DFT results

Calculations on an M-phase (P21/c) ZrO2 (111) film with 6 layers of metal ions and vacuum on both sides (no adsorbates, 1 Ge_Zr per 49 Å² supercell, dopants in the second cation plane) with PBEsol on r2SCAN+rVV10 geometries (remark: the same calculation in r2SCAN+rVV10 missed its lab check) yield an E(Ge at site) − E(Ge at mid-film), negative if favorable of -0.374 eV per Ge.